Compound & Space group & System & Method & Remark & Result \\
\hline
an extra Ni atom in amorphous Hf2Si2O5N2 & - & mean over cells' lowest sites & DD-PBE0 on r2SCAN geometries & not checked against measurements; a learned potential made the glass & trap level Et − Ev (+/2+) 2.68 eV; trap level Et − Ev (0/+) 3.47 eV; trap level Et − Ev (−/0) 3.97 eV \\
wurtzite AlN & - & rhenium at the aluminum position (Re_Al), net spin 2 μB at charge +2 and 1 μB at charge +1 & hybrid DFT (HSE06) & from an extrapolated curve; such barriers missed their lab check, and real ones can be far lower & classical barrier to electron trapping by the defect in charge state +2, from configuration-coordinate curves 2.32 eV \\
B atom inserted into amorphous TiSi & - & relaxed from the largest voids, mean over sites & RPBE on r2SCAN geometries & not checked against measurements; a learned potential made the glass; the glass settled further at some sites & solution energy with respect to elemental bulk B 0.07 eV \\
Ti2N & P42/mnm & interstitial Na & optB86b-vdW on r2SCAN geometries & not checked against measurements & Na defect formation energy (reference: elemental bulk Na) 5.86 eV \\
non-polar orthorhombic (Pbcn) ZrO2 with N on 3.12% of the anion sites and Cl on 3.12% of the anion sites & - & stress-free, Zr32O60N2Cl2 cell & DFT (PBEsol) & not checked against measurements & calculated electronic band gap (counting any defect levels) 3.87 eV \\
a-InZnO (In:Zn = 1:2) & - & In atom (with a share of the trapped electrons; neighbours O at 2.13, 2.15, 2.31 and 2.49 Å; nearest metal Zn at 2.71 Å; 1.71 Å from the defect) at an O vacancy with one H 3.9 Å away (charge -1; as H on metal; the missing O was bonded to 1 In and 3 Zn; the metals nearest to the vacant site are In at 1.7 Å, Zn at 1.8 Å, In at 2.4 Å, In at 2.5 Å and Zn at 3.2 Å) & HSE06 ΔSCF on r2SCAN geometries & not checked against measurements; a learned potential made the glass; it may ionize in a larger cell; metals trap two of the electrons, and in HSE06 such forms are almost never as stable as charge +1; includes a lasting rearrangement of the glass; without the cell's charged background, about 0.2 eV higher per unit of positive charge & In 3d chemical shift in binding energy, referenced to the average of all In sites in the defect-free film -0.14 eV \\
cleavage of the Si–Cl bond in the Si(SiH3)3–Cl cluster model of halogen-etched silicon by HF2⁻ in aqueous solution & - & no further explicit waters, etchant at 1 mol/L, associative path & ωB97M-V/SMD//B3LYP-D4 & this method missed its lab check; rough, as its top isn't a saddle; with so few waters the barrier may be far off & gas-phase electronic contribution to ΔG‡ at 25 °C -79.4 kJ/mol; continuum solvation contribution to the Gibbs energy of activation at 25 °C 66.9 kJ/mol; vibrational zero-point term in the activation Gibbs energy at T = 25 °C 4.1 kJ/mol; thermal enthalpy contribution to the Gibbs free energy of activation at 25 °C 3.4 kJ/mol; entropy correction (-TΔS) to the Gibbs activation energy at 25 °C 29.2 kJ/mol \\
elementary step CHC(O)CHC(O)O* + O* → CC(O)CHC(O)O* + OH* on Rh(100) & - & - & harmonic transition-state theory on optB88-vdW//rev-vdW-DF2 & the same calculation in rev-vdW-DF2 missed its lab check on barriers & log10 of the forward rate constant in site⁻¹ s⁻¹ at 200 °C and unit coverages 2.0; log10 of the forward rate constant in site⁻¹ s⁻¹ at 300 °C and unit coverages 3.8; log10 of the forward rate constant in site⁻¹ s⁻¹ at 400 °C and unit coverages 5.1; log10 of the reverse rate constant in s⁻¹ at 300 °C, per site at unit coverages 3.0 \\
Mg atom inserted into amorphous W64B20N16 & - & relaxed from the largest voids, mean over sites & PBEsol on r2SCAN geometries & not checked against measurements; a learned potential made the glass; the glass settled further at some sites & solution energy with respect to elemental bulk Mg 0.68 eV \\
clean NiSi(010) slab (Miller indices referred to the Pnma cell with b shortest) & - & surface Ni atom (bonded to H and 5 Si, and to Si of the adsorbate; 0.2 Å above the adsorbate-free surface's top heavy atom) beside intact adsorbed SiH3(NEt2), coverage 0.89 per nm² & PBEsol ΔSCF on r2SCAN+rVV10 geometries & its lab check passed, but had no case like this; the thin slab distorts; the surface is metastable, as it has a lower form & binding energy offset of the nickel 2p3/2 photoemission peak from the substrate's own peak -0.39 eV \\
the reaction HI* + O* → OH* + I* on Al-terminated NiAl(100) & - & - & r2SCAN+rVV10//rev-vdW-DF2 & the same calculation in rev-vdW-DF2 missed its lab check; probably too high; no saddle, as the path falls straight to the products; the top lies below the separated reactants or products & energy of the highest point on the proposed path relative to the reactants adsorbed separately -0.28 eV \\
otherwise H-covered Si(110) & - & band of the Si-H stretch of SiH bonded to three Si (4 modes per cell) at the reacting site after the step SiCl4(g) → SiCl3* + Cl* (at two bonded surface atoms (bare Si and bare Si)), 1.3 nm² cell & r2SCAN+rVV10 & the product may have lower forms & lowest harmonic frequency in the band 2180 1/cm; max. harmonic freq. in the band 2215 1/cm \\